Simulation summary

[DFT-r2SCAN] polar orthorhombic (Pca21) ZrO2 with Ge on 6.25% of the cation sites, (111) film at -2% biaxial strain, one quasi-random Zr30Ge2O64 cell, uniform polarization reversal with the polar and spacer layers swapping roles (remark: not checked against measurements): energy of the reversed state relative to the start, with the dopants left in place = 0.0 meV per formula unit, spontaneous polarization (half the charge switched along c) = 41.8 μC/cm²
[harmonic transition-state theory on rev-vdW-DF2] the reaction HCl* + O* → OH* + Cl* on Si-terminated PtSi(011) (axes b < a < c) (remark: this method missed its lab check on barriers; no saddle, as the path falls straight to the products): log10 of the backward rate constant in s⁻¹ (300 °C, per site at unit coverages) = -6.3
[DFT-PBEsol] a single Ir adatom on two layers of pseudomorphic Rh on Ir(111) (remark: the same calculation in r2SCAN+rVV10 missed its lab check on metal adatoms; functionals disagree on its spin; the added element's arrangement is assumed): adsorption energy from the free atom (negative if bound) = -6.162 eV
[DFT-r2SCAN] reduced-density amorphous InGaZnO₄ (ρ = 5.53 g cm⁻³), O atom (bonded to 3 In and 1 Zn; 3.06 Å from the defect) at an O vacancy holding one H (charge -1; as H on metal; the missing O was bonded to 1 In, 1 Ga and 1 Zn; nearest metals Zn at 1.8 Å, In at 2.4 Å, Ga at 2.8 Å, In at 2.9 Å and Zn at 3.0 Å) (remark: such values missed their lab check; a learned potential made the glass; metals trap two of the electrons, and in HSE06 such forms are almost never as stable as charge +1; includes a lasting rearrangement of the glass): quadrupole coupling C_Q of ¹⁷O = -1.38 MHz, field-gradient asymmetry η = 0.35
[TASK] defect complex of an oxygen vacancy and an added hydrogen atom near the a-HfO₂/a-InGa₃Zn₂O₈ heterointerface, at a depth of 2.5 Å in amorphous InGa₃Zn₂O₈ from interface 1 (remark: one site in one model; shallow levels aren't counted; the passivant doesn't stay bonded at the defect; includes a wider rearrangement of the stack): stable charge with the Fermi level at the VBM of amorphous InGa3Zn2O8 = 3 e, stable charge with the Fermi level at the CBM of amorphous InGa3Zn2O8 = 1 e
[r²SCAN+rVV10] monoclinic (P21/c) ZrO2 with Sc on 18.8% of the cation sites and compensating vacancies on 4.69% of the O sites, stress-free, one quasi-random Zr26Sc6O61 cell: effective coordination number of Sc = 6.0, mean bond length of Sc = 2.121 Å, effective coordination number of Zr = 6.5, mean bond length of Zr = 2.133 Å, effective coordination number of O = 3.4, mean bond length of O = 2.131 Å
[r²SCAN+rVV10//rev-vdW-DF2] AlCl adlayer on the Co(0001) surface, simulation cell of 0.85 nm² in the surface plane (remark: not checked against measurements; at best metastable in rev-vdW-DF2; a forced packing, past saturation; its magnetic state may differ from rev-vdW-DF2's): mean adsorption energy per adsorbate (negative if bound) (12.9 per nm²) = -2.15 eV
[DFT (LDA)] Ca+Ge co-substituted GaN in the zinc blende structure (cation site fractions: Ca 16.7%, Ge 16.7%), no applied stress, one SQS realization with cell contents Ga₃₂Ca₈Ge₈N₄₈ (remark: not checked against measurements): energy relative to the wurtzite phase = 27.0 meV per formula unit
[PBE0-D3(BJ)//ωB97X-D3(BJ)] gas-phase dissociative electron attachment e⁻ + Al(iBu) → Al⁻ + iBu (remark: not checked against measurements): thermochemical threshold energy at 0 K = 2.19 eV
[DFT-HSE06] α-quartz SiO2 (space group P3221), Al on Si's site next to interstitial H, charge +1, spin 1/2, about C1 symmetry, nucleus: H with 1 O at 0.98 Å, part of the defect, 3.33 Å from the atom with the most spin (remark: HSE06, which gave the structure, may spread the hole too far): principal ¹H hyperfine value (smallest in size) = -0.76 MHz, principal ¹H hyperfine value (middle in size) = -2.02 MHz, principal ¹H hyperfine value (largest in size) = 2.97 MHz
[RPBE on r²SCAN geometries] ZrN (space group Fm-3m), ruthenium impurity atoms dissolved, rich limits from the elemental reference phases or the onset of spontaneous vacancy formation, neglecting secondary compound phases (remark: not checked against measurements): equilibrium activation energy of diffusion as an interstitial, from its most stable site (Zr-rich) = 4.72 eV, equilibrium activation energy of diffusion as an interstitial, from its most stable site (N-rich) = 6.21 eV
[PBEsol on rescaled r²SCAN geometries (VASP)] GaP (space group F-43m), As on P's site at the intrinsic stacking fault on (111), charge 0 (remark: not checked against measurements): segregation energy (on the site nearest the fault plane, negative if bound) = -0.008 eV
[DFT-r2SCAN] MgO (space group Fm-3m), P on O's site: distance from the P atom to its nearest neighbour, O (charge +5) = 1.58 Å, displacement of the P atom from the lattice site (charge +5) = 1.63 Å, distance from the P atom to its nearest neighbour, O (charge +3) = 1.69 Å, displacement of the P atom from the lattice site (charge +3) = 1.53 Å
[r²SCAN-D4//ωB97X-D3(BJ)] gas-phase ion-pair formation e⁻ + Ir(Me-amd)(C2H4) → Ir(C2H4)⁺ + Me-amd⁻ + e⁻, Me-amd: N,N'-dimethylacetamidinato (remark: not checked against measurements): thermochemical threshold energy at 0 K = 9.57 eV
[transition-state theory on r²SCAN+rVV10] bare TiN(100), reaction C5H13O2Si* + H2 → C5H14O2Si + H* at a full inhibitor layer of trimethoxy(propyl)silane (bound by Si(nPr)(OMe)3 → SiC5H13O2* + CH3O*; 1.7 per nm²), 1.78 nm² cell, gas at 10 Pa (remark: this method missed its lab check on layers' densities and losses; a higher saddle may lie on the way): log10 of the net rate per site in s⁻¹, ignoring competing reactions (150 °C) = -16.2, log10 of the net rate per site in s⁻¹, ignoring competing reactions (250 °C) = -11.9, log10 of the net rate per site in s⁻¹, ignoring competing reactions (350 °C) = -9.3, log10 of the net rate per site in s⁻¹, ignoring competing reactions (450 °C) = -7.4
[B2GP-PLYP-D3(BJ)//ωB97X-D3(BJ)] gas-phase dissociative electron attachment e⁻ + GeH2Et2 → GeH2Et⁻ + C2H5 (remark: not checked against measurements): thermochemical threshold energy at 0 K = 1.78 eV